Compound & Symmetry & System & Theory & Remark & Result & experiment \\
\hline
Ta4Rh3 & P6/mmm & neutral N interstitial, 28-atom cell & PBEsol & doubtful: the average over energy may be far from the value at the Fermi level itself, and can even change the other way & mean density of states in a window of roughly ±0.4 eV centred on E$_{F}$ 0.658 states/eV per atom & - \\
La3Te2S & P-3m1 & neutral S vacancy, 24-atom cell & r²SCAN & - & mean density of states in a window of roughly ±0.4 eV centred on E$_{F}$ 0.658 states/eV per atom & - \\
calcium platinum boride CaPt$_{3}$B & P$\bar{6}$m2 & neutral platinum vacancy defect, 30-atom cell & HSE12s & - & mean density of states in a window of roughly ±0.4 eV centred on E$_{F}$ 0.163 states/eV per atom & - \\
Hf$_{2}$Zr$_{2}$CN & Cmmm & - & r²SCAN & - & volume per atom 16 Å³/atom & - \\
LaPt$_{4}$Ga$_{6}$ intermetallic & P$\bar{6}$m2 & gold at the platinum position (8-fold site), 1 in 12 & PBEsol & - & mean density of states in a window of roughly ±0.4 eV centred on E$_{F}$ 0.358 states/eV per atom & - \\
lithium iron tin oxide LiFeSn$_{2}$O$_{6}$ & C2/c & - & TASK & not the ground state & total magnetic moment per atom 0.5 Bohr magnetons per atom & - \\
barium strontium hafnium selenide BaSr$_{3}$Hf$_{2}$Se$_{8}$ & Pm & - & HSE06 & - & volume per atom 32 Å³/atom & - \\
zirconium iron antimonide Zr$_{5}$FeSb$_{3}$ & P6$_{3}$/mcm & bismuth at the antimony position, 1 in 12 & BEEF-vdW & doubtful: the cell may not be fully relaxed & net spin magnetisation per cell 4.185 μB; largest local magnetic moment (spin contribution) 1.320 μB & - \\
barium strontium magnesium silicide Ba$_{4}$SrMg$_{3}$Si$_{4}$ & Pm & - & PBEsol+D3(BJ) & doubtful: it includes the strain energy of another functional's geometry & mixing energy relative to BaSrSi and BaMgSi in the Pnma structure 22.95 meV atom⁻¹ & - \\
MnP-type NiSi(001) & - & 11.0 Å film & r²SCAN & - & work function φ 4.5 eV & NiSi (Pnma): work function = 4.84 eV \\
Mo$_{4}$Co$_{3}$ intermetallic & Cmmm & neutral cobalt-on-molybdenum antisite (14-fold site), 28-atom cell, Co-rich & SevenNet-l3i5 (machine-learned potential) & - & E$_{form}$ 0.2 eV & - \\
InSeO3F & P-1 & (001) surface, 13.0 Å film & PBEsol & - & ionization energy 7.0 eV & - \\
cobalt nickel oxide Co$_{3}$NiO$_{8}$ & R$\bar{3}$m & neutral oxygen vacancy defect (next to 2 Co and 1 Ni), 24-atom cell & rVV10 & - & mean density of states in a window of roughly ±0.4 eV centred on E$_{F}$ 0.751 states/eV per atom; degree of spin polarisation around E$_{F}$ -43.47 %; net spin magnetisation per cell 5.682 μB; largest local magnetic moment (spin contribution) 0.696 μB & - \\
titanium tin oxide Ti$_{6}$Sn$_{2}$O & P$\bar{3}$m1 & neutral titanium vacancy defect, 27-atom cell, from the pure elements & r2SCAN+rVV10 & - & E$_{form}$ 1.6 eV & - \\
Pb$_{6}$S$_{4}$SeTe & Cm & neutral tellurium-on-sulfur antisite (site 2 of 4), 36-atom cell & HSE06 & - & calculated widest band gap in the vicinity of the Fermi level 1.284 eV; calculated HOMO-LUMO energy gap ΔE$_{HL}$ 1.284 eV & - \\
Ba$_{4}$SbBr$_{5}$(010) & C2/m & 7.4 Å film & HSE06 & - & ionization energy 3.4 eV & - \\